Simulation summary

| Crystal | Symmetry | System | Theory | Remark | Result |
|---|---|---|---|---|---|
| HfB2 | P6/mmm | K migration by the vacancy mechanism, on Hf's site, paired with a vacancy of Hf, rich limits set by the pure elements or spontaneous vacancies, ignoring other compounds | PBEsol on r2SCAN geometries | the same calculation in r2SCAN missed its lab check; may not be converged with the cell's size; diffusion in real samples may be far faster | activation energy of diffusion with equilibrium vacancies, Hf-rich 11.10 eV; activation energy of diffusion with equilibrium vacancies, B-rich 7.87 eV |
| Sc-substituted polar orthorhombic Hf₀.₅Zr₀.₅O₂ with Sc on 12.5% of cation sites and 3.12% of the O sites vacant to compensate it | - | 0% biaxially strained (111) film, disorder represented by a single Hf₁₄Zr₁₄Sc₄O₆₂ SQS, concerted polarization flip, polar and spacer layers exchanging roles | r2SCAN meta-GGA | the same calculation in r2SCAN+rVV10 missed its lab check; real films switch at far lower fields | theoretical intrinsic coercivity from the steepest slope of the polarization-reversal path, forward 6.6 MV/cm; intrinsic switching field from the maximum slope of the energy path, backward 4.3 MV/cm |
| wurtzite aluminum nitride | - | Hf_Al–Va_N center, charge -1, spin 1/2, about C1 symmetry, nucleus: Hf with 4 N at 2.09 to 2.93 Å, part of the defect and with the most spin | DD-PBE0 on HSE06 geometries | hardly checked against measurements for such a metal; the orbital term is left out, and may be large; the isotropic part lacks core polarization | isotropic hyperfine coupling constant of ¹⁷⁷Hf 41.9 MHz; ¹⁷⁷Hf anisotropic hyperfine parameter b (A∥ = a + 2b) 28.7 MHz |
| indium zinc oxide (amorphous, 1 In per 3 Zn) | - | O atom (bonded to 3 In and 1 Zn; 3.35 Å from the defect) at an O vacancy holding one H (charge -1; as H on metal; the missing O was bonded to 2 In and 2 Zn; nearest metals Zn at 1.9 Å, In at 1.9 Å, Zn at 2.1 Å, In at 2.4 Å and Zn at 2.7 Å) | LAK on r2SCAN geometries | such values missed their lab check; a learned potential made the glass; it may ionize in a larger cell; metals trap two of the electrons, and in HSE06 such forms are almost never as stable as charge +1; the sign means little, as η is near 1 | ¹⁷O quadrupolar coupling constant C_Q -3.42 MHz |